Simulation summary

Q: What does PBEsol give for rhombohedral Ga2In3N5 (R3m)?
A: The volume is 13.8 Å³/atom.

Task: estimate the SOGGA result for NiAg8 (I4/mmm).
Answer: formation energy 0.08 eV/atom